DFT results

PBEsol+DMFT predicts that cubic VCoGe (F-43m) has a max. long-lived d moment (PM state) of 0.007 μB and a largest equal-time local magnetic moment of any d shell of 1.846 μB.